First-principles data

With transition-state theory with Eckart tunneling on PBE0-D3(BJ)//ωB97X-D3(BJ), we obtain for the gas-phase abstraction Ru(acac)3 + OH → Ru(CH3C(O)CHC(CH2)O)(acac)2 + H2O (acac: acetylacetonate) (remark: not checked against measurements; overstated, as the saddle lies below the reactants) a log₁₀ of the rate coefficient in cm³ molecule⁻¹ s⁻¹ at 100 °C in the high-pressure limit of -10.6, a log₁₀ of the rate coefficient in cm³ molecule⁻¹ s⁻¹ at 200 °C in the high-pressure limit of -11.2, a log₁₀ of the rate coefficient in cm³ molecule⁻¹ s⁻¹ at 300 °C in the high-pressure limit of -11.6 and a log₁₀ of the rate coefficient in cm³ molecule⁻¹ s⁻¹ at 400 °C in the high-pressure limit of -11.8.